Computed values

Calculations on a Cl atom (bonded to 3 Ru of the surface; one of 2 alike) of reacted SiCl4 (split into Cl2Si (on O and Ru) and 2 × Cl (on Ru)) on O(2×2)/Ru(0001) surface with hcp-site O at 1/4 ML coverage (0.99 nm⁻² coverage) with r2SCAN+rVV10 (remark: other products may be lower) yield a shortest bond length Cl-Ru (to the surface) of 2.45 Å, a longest bond length Cl-Ru (to the surface) of 2.52 Å and a height above the adsorbate-free surface's top heavy atom of 0.8 Å.